DFT results

Compound & System & Functional & Remark & Result \\
\hline
fluorinated monoclinic HfO2(-111), with 18.3 F per nm² & ligand transfer F* + AlCl3 → Cl* + AlFCl2, which hands Cl to a top Hf atom (originally bonded to 5 F and 3 O), 1.31 nm² cell & rev-vdW-DF2//r2SCAN+rVV10 & not checked against measurements; the starting site has a lower form; the surface is metastable, as it has a lower form & adsorption energy before reaction (negative if bound) -1.09 eV \\
α-cristobalite SiO$_{2}$(101) with a surface fluorine density of 4.9 nm⁻² & etch step (*O)3SiF + CHF3(g) → (*O)2SiF2 + *OCHF2 (CHF3 breaking the Si-O back bond), 1.63 nm² cell & HSE06-D3(BJ)//r2SCAN+rVV10 & not checked against measurements & reactant adsorption energy (negative if bound) -0.18 eV; reaction energy from separated reactants to product 0.62 eV; reaction energy ΔE at the best site identified (product minus isolated reactants) 0.52 eV \\
H-terminated InP(001)-(2×2) & reaction AsH3(g) + H* → AsH2* + H2(g) (exchange with a surface group; the molecule's H atom bonds to the surface group's H atom, and the rest of the molecule stays on the surface) at a surface P atom, one H on each dimer, 1.39 nm² cell & rev-vdW-DF2//r2SCAN+rVV10 & not checked against measurements & adsorption energy before reaction (negative if bound) -0.30 eV; E$_{rxn}$ (separated products vs. separated reactants) 0.26 eV; ΔE$_{rxn}$ from the separated reactants to the adsorbed products, prior to desorption 0.18 eV; desorption energy of the volatile product 0.08 eV \\
OH-covered wurtzite ZnO(0001) with 5.6 bridging OH groups per nm² & reaction O-H* + InEt3 → O-InEt2* + C2H6 (first ligand exchange), 1.08 nm² cell & RPBE//r2SCAN+rVV10 & not checked against measurements; the polar slab has an unscreened field & adsorption energy before reaction (negative if bound) -0.05 eV; E$_{rxn}$ (separated products vs. separated reactants) -1.00 eV; reaction energy for the lowest-energy site found, between separated reactants and separated products -1.20 eV; ΔE$_{rxn}$ from the separated reactants to the adsorbed products, prior to desorption -0.69 eV; desorption energy of the volatile product -0.31 eV \\
amorphous Al$_{2}$O$_{3}$ surface bearing 7.2 OH per square nanometre & etch step HCl(g) → Cl (held as an anion, near the surface but with no covalent bond to it) + H (on 1 OH) (HCl splitting its H-Cl bond, starting over Al and O), 1.11 nm² cell & HSE06-D3(BJ)//r2SCAN+rVV10 & not checked against measurements; one patch of a glass that a learned potential made; the surface is metastable, as it has a lower form & adsorption energy before reaction (negative if bound) -0.53 eV; reaction energy from the separated reactants to the product -1.35 eV \\
bare anatase TiO$_{2}$ (101) slab & etch step HBr(g) → Br (on 1 Ti) + H (on 1 O) (HBr splitting its H-Br bond, starting over Ti and O), 1.16 nm² cell & HSE06-D3(BJ)//r2SCAN+rVV10 & not checked against measurements & adsorption energy before reaction (negative if bound) -0.48 eV; reaction energy from the separated reactants to the product -1.19 eV \\
otherwise H-passivated Ge(110) surface & reaction H2S(g) → SH* + H* (dissociative adsorption) at two bonded surface atoms (bare Ge and bare Ge), 1.36 nm² cell & rev-vdW-DF2//r2SCAN+rVV10 & not checked against measurements & adsorption energy before reaction (negative if bound) -0.61 eV; reaction energy relative to the separated reactants -1.45 eV \\
H-covered 4H-SiC(11-20) & reaction CH3(g) + H* → CH4(g) (abstraction by a radical) at a surface Si atom, 1.07 nm² cell & rev-vdW-DF2//r2SCAN+rVV10 & not checked against measurements & adsorption energy before reaction (negative if bound) -0.15 eV; E$_{rxn}$ (separated products vs. separated reactants) -0.91 eV; ΔE$_{rxn}$ from the separated reactants to the adsorbed products, prior to desorption -1.05 eV; desorption energy of the volatile product 0.14 eV \\
(2×1) Si$_{0.5}$Ge$_{0.5}$(100) with one hydrogen atom chemisorbed on each atom of the surface dimers & etch step (*Si)SiF3 + HF(g) → *SiH + SiF4(g) (HF breaking the last Si-Si back bond; once the site has reacted with 2 HF), at the Si that starts bonded to F at 1.58, F at 1.59, F at 1.59 and Si at 2.33 Å, whose 2.33 Å bond breaks, 1.22 nm² cell & r2SCAN+rVV10 & not checked against measurements; one random arrangement of the alloy & reactant adsorption energy (negative if bound) -0.28 eV \\
dimer-reconstructed Si(100)-(2×1) surface with each dimer atom capped by one Cl & etch step Cl2(g) → Cl (held as an anion, near the surface but with no covalent bond to it) + Cl (on the site's own Si and its neighbour Si), with the surface's Si-Si parted (the first reaction of Cl2 near the Si-Si back bond of (*Si)2(*SiCl)SiCl), 1.18 nm² cell & HSE06-D3(BJ)//r2SCAN+rVV10 with a ωB97M-V cluster correction & not checked against measurements & adsorption energy before reaction (negative if bound) -0.18 eV; reaction energy from the separated reactants to the product 0.07 eV \\
m-ZrO$_{2}$(001) surface hydroxylated with 7.5 bridge-bonded OH per nm² & reaction O-H* + Zr(NEtMe)4 → O-Zr(NEtMe)3* + HNEtMe (first ligand exchange), 1.07 nm² cell & HSE06-D3(BJ)//r2SCAN+rVV10 & not checked against measurements & adsorption energy before reaction (negative if bound) -2.53 eV; E$_{rxn}$ (separated products vs. separated reactants) -1.85 eV; reaction energy for the lowest-energy site found, between separated reactants and separated products -3.00 eV; ΔE$_{rxn}$ from the separated reactants to the adsorbed products, prior to desorption -2.76 eV; desorption energy of the volatile product 0.91 eV \\
β-Si3N4(0001) with 6.0 NH2 and 6.0 NH per nm² & etch step (*N)2(*NH)SiF + CHF3(g) → (*N)2SiF2 + *NH(CHF2) (CHF3 breaking the Si-N back bond (to *NH)), 1.50 nm² cell & rev-vdW-DF2//r2SCAN+rVV10 & not checked against measurements & adsorption energy before reaction (negative if bound) -0.29 eV; reaction energy from the separated reactants to the product 2.74 eV \\